barium metal (Im-3m, no. 229) was studied in r2SCAN, where its 5p orbital population per Ba atom (occupied states) equals 6.0 and its occupied Ba 5p band centre relative to EF equals -14.67 eV.
Cs2GeCl5F (I4mm) was studied in r²SCAN+rVV10 shifted to the HSE06 gap, where its static index of refraction (electronic only) equals 1.70, its high-frequency relative permittivity equals 2.91, its index of refraction n for 589 nm light equals 1.73, its long-wavelength birefringence equals 0.025, its birefringence at a wavelength of 589 nm equals 0.028 and its Abbe number Vd equals 39.